gaseous AsBr3 (name: arsenic tribromide) was studied in ωB97X-D3(BJ), where its As–Br interatomic distance (central atom to ligand) equals 2.314 Å and its Br–As–Br angle equals 99 deg. the gas-phase oxidative addition Rh(MeCp) + SiH2Cl2 → RhH(SiHCl2)(MeCp) was studied in PW6B95-D3(BJ)//ωB97X-D3(BJ) (remark: the same calculation in ωB97M-V missed its lab check on transition metals' reaction enthalpies), where its enthalpy change from reactants to products at 298 K equals -214.6 kJ/mol. Within CCSD(T)//ωB97X-D3(BJ), the gas-phase dissociative electron attachment e⁻ + GaCl2(SMe) → GaCl(SMe)⁻ + Cl (remark: not checked against measurements) is found to have a thermochemical threshold E_th(0 K) of 1.63 eV. Within B2GP-PLYP-D3(BJ)//ωB97X-D3(BJ), electron-impact polar dissociation of Pd(OH) gas to OH⁻ + Pd⁺ (remark: not checked against measurements) is found to have a thermochemical threshold E_th(0 K) of 8.78 eV. the elementary step H₂* + O* → OH* + H* on tetragonal MoSi₂(112) with Si termination was studied in optB88-vdW//rev-vdW-DF2 (remark: the same calculation in rev-vdW-DF2 missed its lab check; the surface itself rearranges), where its activation energy E_a (reference: reactants adsorbed separately) equals 0.85 eV. A Zn atom (bonded to 4 O; 2.67 Å from the defect) at interstitial H (charge -1; as a hydroxyl; nearest metals Zn at 2.7 Å, In at 2.8 Å, In at 2.8 Å, In at 2.8 Å and Zn at 2.9 Å) in amorphous In-Ga-Zn oxide (In:Ga:Zn = 5:1:3) was studied in LAK on r2SCAN geometries (remark: such values missed their lab check; a learned potential made the glass; it may ionize in a larger cell; metals trap two of the electrons, and in HSE06 such forms are almost never as stable as charge +1; includes a lasting rearrangement of the glass; the sign means little, as η is near 1), where its QCC C_Q for Zn-67 equals 16.7 MHz. A free-standing 0.72 nm thick (100) film of Cu in Fm-3m (4 atomic layers, 300 K, current along [011]) was studied in PBEsol on rescaled r2SCAN geometries (remark: not checked against measurements), where its ballistic Landauer conductance per width equals 11.4 G₀/nm, its area-normalized ballistic conductance equals 1.23 ×10¹⁵ S/m², its area-normalized ballistic conductance relative to bulk equals 1.04 and its conductivity relative to bulk at the same constant relaxation time equals 0.932. initially adsorbate-free monoclinic HfO₂(1̄11) after uptake of 6.9 HF per nm² (surface unit cell of 1.31 nm²) was studied in r2SCAN+rVV10 (remark: a rebuilt layer, which a real surface needn't reach), where its ΔV_vac relative to the unmodified surface, referenced to the bulk-like potential in the slab interior equals 0.42 eV.